{"compound": "Na₂LaBiTeS₃", "space_group": "Pm", "method": "DFT (LDA)", "calculated minimum vertical band gap [eV]": 1.870}